Formula, System, Functional, Remark, "log10 of net reaction events per site per second at 150 °C, disregarding competing reactions", "log10 of net reaction events per site per second at 250 °C, disregarding competing reactions", "log10 of net reaction events per site per second at 350 °C, disregarding competing reactions", "log10 of net reaction events per site per second at 450 °C, disregarding competing reactions"
"methylated amorphous SiO2 as a model for SiOCH, with 2.8 Si–CH3 nm⁻² and 1.4 OH nm⁻²", "reaction O-H* + AlMe3 → O-AlMe2* + CH4 (AlMe3 = trimethylaluminium), 10 Pa gas pressure, 1.45 nm² cell", transition-state theory on optB88-vdW//r²SCAN+rVV10, r2SCAN+rVV10 missed its lab check on sticking probabilities; one patch of a glass that a learned potential made; the slab may have a lower form, 4.5, 4.4, 4.1, 3.6